Computed values

Q: What does r2SCAN give for Ta₂V₃B₆ in Cmmm?
A: The Fermi-level density of states projected onto boron p orbitals is 0.0291 per eV per atom of any kind.

Q: What does r2SCAN give for SrIr₄B₄ in P4₂/n?
A: The Fermi-level density of states projected onto boron p orbitals is 0.0877 per eV per atom of any kind.